DFT results

DFT-r2SCAN predicts that the (110) surface of Zn2Ge3O8 in P4332 (ending in half a plane of Ge4O4 over 2 O) has a surface energy of 1.25 J/m².

DFT-r2SCAN predicts that the (10-14) face of Sc2GeS in R-3m, #166 (Sc2GeS-terminated, with Sc2GeS beneath) has a surface energy of 0.76 J/m².

DFT-r2SCAN gives the (100) surface of SnTa2O6 in C2/c (ending in half a plane of Sn over O) a surface energy of 0.47 J/m².

DFT-r2SCAN gives the (100) surface of LaCuW2O8 in P-1 (ending in O over O and LaO) a surface energy of 0.50 J/m².

r2SCAN+rVV10 predicts that the (0 1 0) face of ScInS3 in Cmc2_1, #36 (S-terminated, with InS beneath) has a surface energy of 0.15 J/m².

DFT-r2SCAN predicts that the (0 0 1) face of Li2U3O7(PO4)2 in I4_1/amd, #141 (UO2-terminated, with 2 O beneath) has a surface energy of 0.40 J/m².

DFT-r2SCAN predicts that the (01-12) face of LiBiF6 in R-3, #148 (terminated by a half-occupied layer of F, with 2 F and LiBi beneath) has a surface energy of 0.16 J/m².

DFT-r2SCAN gives the (1 0 0) face of PtSbSe in P2_13, #198 (SbSe-terminated, with 2 Pt beneath) a surface energy of 0.41 J/m².

r2SCAN+rVV10 gives the (0001) face of SrGa2Sb2 in R-3m, #166 (Ga-terminated, with Sb beneath) a surface energy of 0.87 J/m².

DFT-r2SCAN gives the (1 1 0) face of A15 Ta3Au (terminated by a half-occupied layer of Au, with Ta beneath) a surface energy of 2.63 J/m².

DFT-r2SCAN predicts that the (1 0 1) face of weberite-type La3TaO7 (terminated by a half-occupied layer of O, with O and O beneath) has a surface energy of 0.89 J/m².

DFT-r2SCAN gives the (100) surface of BaCuScSe3 in Cmcm (ending in BaCuScSe3 over BaCuScSe3) a surface energy of 0.70 J/m².

DFT-r2SCAN gives the (10-12) face of LaYCu2Si2 in P-3m1, #164 (Si-terminated, with Cu beneath) a surface energy of 1.25 J/m².

DFT-r2SCAN predicts that the (1 0 -1) face of ZrTiO4 in P2/c, #13 (O-terminated, with ZrTiO2 beneath) has a surface energy of 1.47 J/m².

DFT-r2SCAN gives the (110) surface of MgIn3 in Pm-3m (ending in half a plane of MgIn over 2 In) a surface energy of 0.47 J/m².

DFT-r2SCAN predicts that the (1 0 0) face of Sc8CoCu2 in C2/m, #12 (Sc-terminated, with Cu beneath) has a surface energy of 1.49 J/m².

DFT-r2SCAN predicts that the (1 1 0) face of Sc4Se3S in Cmmm, #65 (terminated by a half-occupied layer of Se, with 2 Sc beneath) has a surface energy of 1.07 J/m².

DFT-r2SCAN predicts that the (10-1) surface of Sr3IrO6 in P21/c (ending in O over O and O) has a surface energy of 1.20 J/m².

DFT-r2SCAN gives the (10-11) face of Sc4IrCu2Al in R-3m, #166 (terminated by a half-occupied layer of Al, with Sc beneath) a surface energy of 1.60 J/m².

DFT-r2SCAN gives the (1 1 0) face of LaScF6 in Fm-3m, #225 (terminated by 2 F, with LaScF2 beneath) a surface energy of 0.98 J/m².

DFT-r2SCAN gives the (1 1 -1) face of PbBiO(AsO4) in C2/m, #12 (Pb-terminated, with O beneath) a surface energy of 0.39 J/m².

DFT-r2SCAN predicts that the (0 1 0) face of Mn2CoGe in Imm2, #44 (Mn2CoGe-terminated, with Mn2CoGe beneath) has a surface energy of 1.53 J/m².

DFT-r2SCAN gives the (001) surface of moganite (SiO2) in C2/c (ending in O over Si) a surface energy of 2.35 J/m². As measured, SiO2 (amorphous) has a mean surface energy of 0.26 J/m² (296 K, total surface energy (enthalpy), heat of solution).

DFT-r2SCAN gives the (0 1 0) face of Y3Zn4Si4 in Immm, #71 (Y3Zn4Si4-terminated, with Y3Zn4Si4 beneath) a surface energy of 1.42 J/m².

DFT-r2SCAN predicts that the (1 0 3) face of LaGe5 in Immm, #71 (LaGe5-terminated, with LaGe5 beneath) has a surface energy of 0.56 J/m².

DFT-r2SCAN gives the (100) surface of MgZn2S3 in Imm2 (ending in MgZn2S3 over MgZn2S3) a surface energy of 0.58 J/m².

r2SCAN+U predicts that the (1 0 0) face of CaNiP2O7 in P-1, #2 (O-terminated, with O beneath) has a surface energy of 0.58 J/m².

DFT-r2SCAN gives the (10-11) face of SrCuP in P6_3/mmc, #194 (terminated by a half-occupied layer of Sr, with Cu beneath) a surface energy of 0.91 J/m².

DFT-r2SCAN gives the (100) surface of Sr3CaIr2O9 in P21/c (ending in half a plane of Ca over O and Sr) a surface energy of 1.33 J/m².

DFT-r2SCAN gives the (1 1 0) face of BaPtSi in P2_13, #198 (Ba-terminated, with BaPtSi beneath) a surface energy of 0.91 J/m².

DFT-r2SCAN predicts that the (0 0 1) face of RbVO2(SeO4)·3H2O in P2_1, #4 (O-terminated, with H beneath) has a surface energy of 0.21 J/m².

DFT-r2SCAN gives the (001) surface of Pt6Si5 in P21/m (ending in Pt over PtSi) a surface energy of 1.56 J/m².